{"formula": "Cl substituting for Ni at the Σ3 (112)[1-10] symmetric tilt grain boundary in NiAl with the CsCl structure", "case": "segregation site: most compressed Ni, boundary area per solute atom = 0.80 nm²", "xc": "r²SCAN", "remark": "not checked against measurements", "segregation energy relative to a substitutional site in bulk NiAl (negative = favorable segregation) [eV]": 0.35}